Calculated properties

r²SCAN run on Na3CrH6 (R-3) finished: formation energy = -0.26 eV per atom
revM11 run on C40 CrSi2 (P6222, #180), -1.5% equibiaxial strain in (0001), other strain components zero finished: theoretical smallest direct gap = 6.344 eV; vs measured: unstrained CrSi2 (P6222): smallest direct gap 0.67 eV (optical absorption)
optB86b-vdW run on ScZrAu6 (P4/mmm, #123) (remark: doubtful: it includes the strain energy of another functional's geometry) finished: formation energy = -0.38 eV per atom
r²SCAN run on GaBAsSb (P3m1, #156) finished: density = 5.553 g/cm³, mean distance to the nearest neighbour = 2.317 Å, lattice constant a = 3.868 Å, lattice constant c = 19.20 Å, mean distance from the B site to its 4 nearest neighbours = 2.296 Å
HSE06 run on Pd7In (I4/mmm, #139), uniaxial strain ε = +3% along [100] finished: theoretical band gap = 0.00 eV
r²SCAN run on ordered CaSn0.5Ge0.5S2 (P2/m, #10), lattice parameters set to Ca2SnGeSe4 values finished: lowest optical phonon at the zone centre (negative if imaginary) = -117.2 cm⁻¹
r²SCAN run on HgBe3Te4 (Amm2) finished: lowest optical phonon at the zone centre (negative if imaginary) = 28.50 cm⁻¹
r²SCAN run on TaV2MoP4 (Pmm2, #25) finished: volume = 14.2 Å³ per atom
PET-OMAD-S (machine-learned potential) run on Sr4Sb2O (I4mm, #107) finished: volume = 29.7 Å³ per atom
r2SCAN+D3(BJ) run on PdNO2F6 (Cmmm, #65), under an applied pressure of 1.5 GPa finished: volume = 11.8 Å³ per atom
r²SCAN run on ZnScGaSe3Te (P1) finished: formation energy = -0.98 eV per atom
r²SCAN run on NaLuSb2O6 (R3, #146), lattice parameters set to NaLuBi2O6 values (remark: without LO-TO splitting) finished: highest zone-center phonon = 657 cm⁻¹